Computed values

Calculations on a surface O atom (bonded to Hf, and to Si of the adsorbate; 0.2 Å above the adsorbate-free surface's top heavy atom) beside reacted SiBr4 (split into Br3Si (on O) and Br (on Hf)) on amorphous HfO2 with a surface OH density of 6.7 nm⁻² (coverage 0.84 per nm²) with r2SCAN on r2SCAN+rVV10 geometries (remark: one small patch, and a learned potential made the glass; other products may be lower) yield a net Bader charge of the oxygen atom in the ground state of -1.49 e and a final-state partial charge on O from Bader analysis, including the charge of the core hole of -0.86 e. With DFT (r2SCAN), we obtain for Sc_Zr-Si_Zr in m-zirconium dioxide (charge -1) a Bader effective charge of an individual O atom at a distance of 1.2 Å from the defect center of -1.47 e, a Bader effective charge of an individual O atom at a distance of 1.4 Å from the defect center of -1.50 e, a Bader effective charge of an individual O atom at a distance of 2.4 Å from the defect center of -1.35 e, a Bader charge on a single O atom at 2.5 Å from the defect centre, the lower of 2 distinct values there of -1.50 e, a Bader charge of one O atom 2.5 Å from the defect center (higher value of the 2 types at that distance) of -1.31 e and a Bader charge on a single O atom at 2.9 Å from the defect centre, the lower of 2 distinct values there of -1.51 e. Calculations on an O atom (bonded to 3 Ti at 1.99 to 2.36 Å and 1 Hf at 2.10 Å; 2.2 Å from the defect's centre; 1.2 Å outside the electrode's outer plane that the polarization points towards) at interstitial F (2.4 Å into the orthorhombic Hf0.5Zr0.5O2 from the electrode's outer plane that the polarization points towards) in a stack of orthorhombic Hf0.5Zr0.5O2 between TiN(111) electrodes with 5.6 more O per nm² with DFT (r2SCAN) (remark: one small model of the interface; the oxide has a head-to-head domain wall) yield a ground-state net Bader charge on the oxygen atom of -1.37 e. Calculations on a surface O atom (bonded to O and 2 Zn; 2.2 Å below the adsorbate-free surface's top heavy atom; one of 2 alike) beside reacted F2 (split into 2 × F (on Zn)) on ZnO(10-10) (wurtzite), fluorinated, 11.9 F per square nanometre (coverage 0.75 per nm²) with r2SCAN on r2SCAN+rVV10 geometries (remark: the surface is metastable, as it has a lower form; other products may be lower; less sure, as electrons probably drifted into a level that the hole pulls down) yield a final-state partial charge on O from Bader analysis, including the charge of the core hole of -0.41 e. Calculations on an O atom (bonded to Ru, and to Ti of the surface; one of 2 alike) of intact adsorbed RuO4 on bare anatase TiO2(101) (coverage 0.86 per nm²) with r2SCAN on r2SCAN+rVV10 geometries yield a net Bader charge of the oxygen atom in the ground state of -0.63 e. Calculations on a surface O atom (bonded to H and 3 Al; donating an H bond to S; 0.1 Å above the adsorbate-free surface's top heavy atom) beside reacted EtSH (split into C2H5S (on Al) and H (on O)) on clean α-Al2O3(1-102) (coverage 0.82 per nm²) with r2SCAN on r2SCAN+rVV10 geometries (remark: other products may be lower) yield a net Bader charge of the oxygen atom in the ground state of -1.57 e and a final-state partial charge on O from Bader analysis, including the charge of the core hole of -0.94 e. With r2SCAN on r2SCAN+rVV10 geometries, we obtain for a surface O atom (bonded to 2 Si, and to Hf of the adsorbate; level with the adsorbate-free surface's top heavy atom; one of 2 alike) beside the adsorbed product of the step HfCl4 → HfCl3* + Cl* on bare α-quartz SiO2(0001), closed by siloxane bridges (coverage 0.70 per nm²) (remark: the product may have lower forms) a net Bader charge of the oxygen atom in the ground state of -1.62 e, a final-state partial charge on O from Bader analysis, including the charge of the core hole of -0.92 e and a full span of initial-state O 1s XPS shifts within the set of like atoms (highest − lowest) of 0.24 eV. Calculations on a surface O atom (bonded to H and 3 Cu; donating an H bond to O; 0.4 Å below the adsorbate-free surface's top heavy atom) beside reacted 2,2,6,6-tetramethyl-3,5-heptanedione (enol) (split into C11H19O2 (on Cu) and H (on O)) on bare, unpassivated (111) Cu2O (coverage 0.81 per nm²) with r2SCAN on r2SCAN+rVV10 geometries (remark: another termination may be more stable; the surface is metastable, as it has a lower form; includes a rearrangement of the slab; other products may be lower) yield a net Bader charge of the oxygen atom in the ground state of -1.24 e and a final-state partial charge on O from Bader analysis, including the charge of the core hole of -0.86 e. Calculations on Hf_Ga-H_i in β-gallium(III) oxide (charge 0, on the Ga site with 6 O at 1.94 to 2.07 Å) with DFT (r2SCAN) yield a mean Bader charge per atom for 2 O atoms lying 5.3 Å from the defect center of -1.31 e. Calculations on the point defect Na_Sn in tetragonal tin monoxide (charge -1) with DFT (r2SCAN) yield a mean Bader charge per atom for 4 O atoms lying 2.3 Å from the defect center of -1.33 e, a mean Bader charge per atom for 4 Sn atoms lying 3.4 Å from the defect center of 1.32 e, a mean Bader charge per atom for 4 Sn atoms lying 3.8 Å from the defect center of 1.31 e and a mean Bader charge per atom for 3 Sn atoms lying 3.9 Å from the defect center of 1.30 e. Calculations on an O atom (in CH3O; bonded to C, and to 2 Y of the surface) of reacted MeOH (split into CH3O (on Y) and H (on O)) on bare (111) slab of bixbyite-phase Y2O3 (coverage 0.52 per nm²) with r2SCAN on r2SCAN+rVV10 geometries (remark: other products may be lower) yield a net Bader charge of the oxygen atom in the ground state of -1.31 e, a final-state partial charge on O from Bader analysis, including the charge of the core hole of -0.75 e and an extra electrons in the adsorbate's Bader volumes with the core hole relative to the ground state (overestimate of charge transfer) of 0.20. With DFT (r2SCAN), we obtain for B_Mg-Ti_Mg in cubic magnesium oxide (MgO) [Fm-3m] (charge +3, atom: O with 1 Ti at 1.92 Å and 4 Mg at 2.07 to 2.20 Å, 1.9 Å from the defect) a net Bader charge on O in the ground state of -1.44 e and a change in O Bader charge relative to the perfect crystal of 0.23 e.